Crystal & Space group & Theory & Density [g/cm³] & Mean distance to the nearest neighbour [Å] & Lattice constant a [Å] & Lattice constant b [Å] & Lattice constant c [Å] & Β of the conventional cell [°] \\
\hline
monoclinic Mg6S2Se3Te & Pm, no. 6 & r2SCAN meta-GGA & 3.055 & 2.517 & 7.256 & 4.192 & 10.27 & 90.21 \\